First-principles data

Calculations on TbAgS2 [P-421m] with PBEsol, harmonic yield an upper edge of the PBEsol phonon spectrum of 330 1/cm, a most negative imaginary-mode wavenumber calculated with the PBEsol functional (0 if none) of 0 1/cm, a PBEsol frequency of the lowest zone-center optical mode (imaginary given as negative) of 46 1/cm, a mean vibration frequency ⟨ω⟩ of silver atoms with the PBEsol functional of 78 1/cm, a one-dimensional root mean square displacement of silver atoms at 298 K (PBEsol) of 0.135 Å and a one-dimensional root mean square displacement of silver atoms at 0 K (PBEsol) of 0.0491 Å.

Calculations on tetragonal PrAu2Si2 [I4/mmm] with PBEsol, harmonic yield an upper edge of the PBEsol phonon spectrum of 433 1/cm, a most negative imaginary-mode wavenumber calculated with the PBEsol functional (0 if none) of 0 1/cm, a PBEsol frequency of the lowest zone-center optical mode (imaginary given as negative) of 64 1/cm, a mean vibration frequency ⟨ω⟩ of gold atoms with the PBEsol functional of 78 1/cm, a one-dimensional root mean square displacement of gold atoms at 298 K (PBEsol) of 0.093 Å and a one-dimensional root mean square displacement of gold atoms at 0 K (PBEsol) of 0.0354 Å.